Computed values

formula  case  theory  remark  result
Zn substituting for Co at the Σ11 (113)[1-10] symmetric tilt grain boundary in fluorite CoSi2  one solute atom per 0.94 nm²  RPBE  not checked against measurements  segregation energy from a substitutional site in bulk CoSi2 (negative if bound) (most stable site) -0.46 eV
Si-site Cl at the coincidence heterointerface of CoSi₂(111) (Si termination) with TaN(0001) (WC prototype, N termination)  substituting on the most open Si site, one solute atom per 0.86 nm², matched at 7:12 surface cells, rotated by 10.9°, TaN strained by -2.2% and -2.2%  r²SCAN  not checked against measurements; an idealized interface, with no sites tried inside the TaN; a lower structure may exist; the clean interface may be only metastable  segregation energy from a substitutional site in bulk CoSi2 (negative if bound) -1.00 eV